electron-attachment-induced fragmentation of an isolated La(CF₃)₂ molecule into isomerized La(CF₃)⁻ and CF₃ by B2GP-PLYP-D3(BJ)//ωB97X-D3(BJ) (remark: not checked against measurements; the neutral has a lower form) -> thermochemical threshold at 0 K 0.73 eV
gas-phase dissociation SnMe2Cl2 → SnMe2Cl + Cl by ωB97M-V//ωB97X-D3(BJ) (remark: not checked against measurements) -> bond dissociation energy (BDE) at 0 K 4.06 eV
tetragonal polymorph of ZrO₂ (P42/nmc), clamped to the polar phase's (101) plane at -1% biaxial strain, in its own lowest orientation by r2SCAN+rVV10 (remark: not checked against measurements) -> short lattice constant of the pseudocubic cell 5.010 Å, middle pseudocubic lattice parameter 5.096 Å, longest edge of the pseudocubic cell 5.209 Å
aqueous cleavage of the Si-Si bond of Si(OH)-Si under the dimer of a nine-atom cage cut from Si(100) and capped with H (a cluster model of silicon) by HF, 3 further explicit waters, etchant at 1 mol/L, associative path by LC-ωPBE-D3(BJ)/SMD//B3LYP-D4 (remark: this method missed its lab check; the change with temperature is unreliable) -> log10 of the Eyring rate constant per bond (s⁻¹) at 80 °C and 1 M etchant -2.5
reaction dmbd* + O* → CH3C(CH2)C(CH2)CH2* + OH* on Ru(10-15), dmbd: 2,3-dimethylbutadiene by harmonic transition-state theory on optB88-vdW//rev-vdW-DF2 (remark: the same calculation in rev-vdW-DF2 missed its lab check on barriers) -> log10 of the forward rate constant in site⁻¹ s⁻¹ at 200 °C and unit coverages -5.9, log10 of the forward rate constant in site⁻¹ s⁻¹ at 300 °C and unit coverages -2.6, log10 of the forward rate constant in site⁻¹ s⁻¹ at 400 °C and unit coverages -0.3, log10 k_b (s⁻¹ per site, unit coverages) at 300 °C -0.3
Al₀.₂₅Ga₀.₇₅N(0001) with an overlayer of Al₂O₃, O atom (bonded to 3 Al at 1.76 to 1.86 Å; 2.9 Å from the defect's centre; 1.3 Å into the amorphous Al2O3 from the interface at the N face (000-1) of Al0.25Ga0.75N) at an O vacancy (charge 0; 3.9 Å into the amorphous Al2O3 from the interface at the N face (000-1) of Al0.25Ga0.75N) in a stack by HSE06 ΔSCF (remark: atoms' shifts narrowly missed their lab check; one small model of the interface; the glass has partly ordered) -> O 1s binding energy shift with respect to the same atom without the defect -0.34 eV
bare Mo(110), reaction MoO2(acac)2 → MoO(acac)2* + O* (MoO2(acac)2 = bis(acetylacetonato)dioxomolybdenum) at a full inhibitor layer of bis(dimethylamino)dimethylsilane (bound by SiMe2(NMe2)2 → SiC6H17N2* + ½ H2; 2.0 per nm²), 1.54 nm² cell by optB88-vdW//r2SCAN+rVV10 (remark: not checked against measurements; from a constrained structure, not a true saddle; the inhibitors move aside, over an unknown barrier; the top may be a constrained point on the way into the layer) -> ΔE‡ relative to the separated reactants -0.01 eV, change in transition-state energy on inhibition, inhibited minus uninhibited, most favourable site on each surface 5.65 eV
amorphous In-Zn oxide (In:Zn = 1:3), O atom (of a hydroxyl; neighbours Zn at 2.00 Å (which has 3 O), Zn at 2.02 Å (5 O), In at 2.16 Å (6 O); H at 1.010 Å; 1.01 Å from the defect) at interstitial H (charge -1; as a hydroxyl; nearest metals Zn at 2.3 Å, Zn at 2.4 Å, In at 2.7 Å, Zn at 2.7 Å and Zn at 2.8 Å) by LAK ΔSCF on r2SCAN geometries (remark: a learned potential made the glass; it may ionize in a larger cell; metals trap two of the electrons, and in HSE06 such forms are almost never as stable as charge +1; without the cell's charged background, about 0.2 eV higher per unit of positive charge) -> core-electron binding energy shift ΔCEBE of O 1s from the O mean in the defect-free film 0.56 eV
columnar-ordered Sc-substituted wurtzite GaN (Sc on 41.7% of cation sites, filled columns parallel to the c axis), stress-free, Ga28Sc20N48 cell by PBEsol (remark: not checked against measurements) -> longitudinal acoustic velocity along c (open circuit) 6.90 km s⁻¹
a-InGaZnO (In:Ga:Zn = 4:2:3), In atom (bonded to 5 O; 3.70 Å from the defect) at interstitial H (charge -1; as a hydroxyl; nearest metals Ga at 2.3 Å, Zn at 2.5 Å, Zn at 2.5 Å, Zn at 2.5 Å and Ga at 2.6 Å) by LAK on r2SCAN geometries (remark: such values missed their lab check, which had only other elements; a learned potential made the glass; it may ionize in a larger cell; metals trap two of the electrons, and in HSE06 such forms are almost never as stable as charge +1) -> ¹¹⁵In nuclear quadrupole coupling constant (C_Q) -231 MHz
gaseous NbCl5(NH3), name: amminepentachloroniobium by PBE0-D3(BJ)//ωB97X-D3(BJ) (remark: not checked against measurements) -> vertical IE 10.19 eV, adiabatic ionization potential 9.54 eV, vertical first electron affinity 2.50 eV, EA_ad 2.85 eV, anion vertical electron detachment energy (VEDE) 3.08 eV
a-InGaZnO (In:Ga:Zn = 1:3:6), O atom (bonded to 1 Ga and 2 Zn; 3.10 Å from the defect) at interstitial H (charge -1; as a hydroxyl; nearest metals Ga at 2.4 Å, Zn at 2.5 Å, Zn at 2.6 Å, Zn at 2.7 Å and Ga at 2.9 Å) by r2SCAN (remark: not checked against measurements; a learned potential made the glass; metals trap two of the electrons, and in HSE06 such forms are almost never as stable as charge +1; includes a lasting rearrangement of the glass; without the cell's charged background, about 0.2 eV higher per unit of positive charge; with the core hole its sign may differ) -> initial-state O 1s core-level binding energy shift relative to the O average in the defect-free film -0.42 eV, O 1s binding energy shift in the initial-state approximation, relative to the same atom without the defect -0.15 eV
reaction AlCpI* → AlI* + (Cp)* on Al-terminated θ-CuAl2(001) by r2SCAN+rVV10//rev-vdW-DF2 (remark: the same calculation in rev-vdW-DF2 missed its lab check) -> activation barrier relative to the adsorbed reactant 0.19 eV
gaseous PdH(acac)⁻, doublet, anion of: (acetylacetonato)hydridopalladium by ωB97X-D3(BJ) -> ZPVE 3.206 eV
fluorinated α-Al2O3(0001), with 5.1 terminal F and 5.1 bridging F per nm², recoil ejection of F from the surface, kick along the outward normal to the F atom, which has 1 F-Al bond to the surface and is outermost, 1.37 nm² cell at 0 K by r2SCAN+rVV10 on r2SCAN geometries (remark: not checked against measurements) -> energy required to fully detach neutral F without re-optimisation of any atomic positions 7.00 eV
SiMe3(OMe) adsorbed on α-cristobalite SiO2(101) with 2.4 OSiMe3 and 2.4 OH per nm², coverage 0.61 per nm², intact by r2SCAN+rVV10 (remark: not checked against measurements; distant slab atoms move, so it may depend on the cell's size; one of several forms of this termination) -> adsorbate binding energy E_b (more negative = stronger binding) -0.61 eV
CH₄/Ir(111) by optB88-vdW//rev-vdW-DF2 (remark: the same calculation in rev-vdW-DF2 missed its lab check on binding energies) -> harmonic free energy of adsorption at 10 Pa and 200 °C 0.63 eV, harmonic free energy of adsorption at 10 Pa and 300 °C 0.78 eV, harmonic free energy of adsorption at 10 Pa and 400 °C 0.93 eV
the aqueous cleavage of the Si-O bond of Si(OH)2F-OSiH3 (a cluster model of SiO2) by HO2⁻ (keeping its O-O bond), 3 further explicit waters, etchant at 1 mol/L, associative path by LC-ωPBE-D3(BJ)/SMD//B3LYP-D4 (remark: this method missed its lab check; the change with temperature is unreliable) -> log10 of the Eyring rate constant per bond (s⁻¹) at 80 °C and 1 M etchant 2.4
a-InGaZnO₄ with 6.9 OH/nm², reaction O-H* + O-SiH2(NEt2)* → (O)2SiH2* + HNEt2 (later ligand exchange; following O-H* + SiH2(NEt2)2 → O-SiH2(NEt2)* + HNEt2; the grafted Si is bonded to one O of the surface), 1.16 nm² cell by rev-vdW-DF2//r2SCAN+rVV10 (remark: not checked against measurements; may be largely strain; one patch of a glass that a learned potential made) -> reaction energy to the separated products 1.49 eV, energy of reaction to the adsorbed products (desorption not included) 0.68 eV, E_des of the gaseous product 0.81 eV
ScSi (Cmcm, #63), (1 0 0)-oriented surface, axes: 4.0 × 9.9 × 3.7 Å by optB88-vdW//rev-vdW-DF2 (remark: not checked against measurements) -> γ_surf 1.96 J/m2
amorphous In-Ga-Zn oxide (In:Ga:Zn = 4:1:1), O atom (bonded to 3 In and 1 Ga at 2.03 to 2.39 Å), defect-free, quenched sample 4 by r2SCAN (remark: such values missed their lab check; a learned potential made the glass) -> nuclear quadrupole coupling constant C_Q of ¹⁷O 1.51 MHz, η_Q 0.77
the reaction Ti(N(CH3)2)3(Cp)* → Ti(cyclo[CCHCHCHCH])(N(CH3)2)3* + H* on Al-terminated γ-TiAl(110) by rev-vdW-DF2 (remark: this method missed its lab check) -> activation barrier relative to the adsorbed reactant 1.12 eV, transition-state energy relative to the gas-phase reactant 0.07 eV
H-terminated Ge(001)-(2×1), reaction SiCl2(g) + H* → SiHCl2* (insertion in a surface bond) at a surface Ge atom, 2.56 nm² cell by transition-state theory on ωB97M-V//r2SCAN+rVV10 with a CCSD(T) cluster correction (remark: not checked against measurements) -> log10 of the gas-surface reaction rate in s⁻¹ per free site at a reactant gas pressure of 1 Torr and 300 °C -0.9, log10 of the gas-surface reaction rate in s⁻¹ per free site at a reactant gas pressure of 1 Torr and 400 °C -0.5, log10 of the gas-surface reaction rate in s⁻¹ per free site at a reactant gas pressure of 1 Torr and 500 °C -0.2, log k (base 10, s⁻¹) referenced to the adsorbed state, T = 300 °C 5.9, log k (base 10, s⁻¹) referenced to the adsorbed state, T = 400 °C 7.0, log k (base 10, s⁻¹) referenced to the adsorbed state, T = 500 °C 7.7
monoclinic HfO₂, interstitial F adjacent to F on the O site, charge -1, spin 1/2, on the O site with 3 Hf at a mean 2.08 Å, about C1 symmetry, nucleus: O with 4 Hf at 2.12 to 2.30 Å, 2.12 Å from the atom with the most spin by PBEsol on HSE06 geometries -> ¹⁷O isotropic hyperfine coupling constant -0.64 MHz, anisotropic ¹⁷O hyperfine coupling constant b (A∥ = a + 2b) -4.73 MHz, ¹⁷O nuclear quadrupole coupling e²Qq/h 0.34 MHz, spin-up minus spin-down electron count in the atom's Voronoi cell 0.069 electrons